First-principles data

InSe6Ti3 [R-3]
functional: DFT (r2SCAN)
temperature coefficient of resistivity at room temperature: 0.36 % per K
volume resistivity at 77 K: 22 micro-ohm cm
8 nm wire resistivity at room temperature along the best of three axes: 110 micro-ohm cm
300 K current-weighted mean free path of conduction electrons: 3.0 nm
τ_Drude (300 K): 8.5 fs
electronic part of the thermal conductivity at room temperature derived from the electrical resistivity via the W–F law: 5.8 W/m·K